DFT results

compound	space group	theory	remark	energy of mixing from SnP and SnAs in the C2/m structure [meV/atom]
Sn3As2P	C2/m	HISS	doubtful: it includes the strain energy of another functional's geometry	1.5